1. α-Al2O3 (0001) (hydroxylated, bridging OH: 15.3 nm⁻²), surface O atom (bonded to H and 2 Al, and to In of the adsorbate; 0.1 Å above the adsorbate-free surface's top heavy atom) beside the adsorbed product of the step O-H* + O-InMe2* → (O)2InMe* + CH4 (earlier: InMe3 binds at O-H and loses Me as CH4), surface concentration Γ = 0.73 nm⁻²: r2SCAN+rVV10 (remark: the product may have lower forms) d(O–H) 0.97 Å, minimum bond distance r_min(O–Al) 1.85 Å, d_max(O–Al) 2.04 Å, substrate–adsorbate bond distance d(O–In) 2.15 Å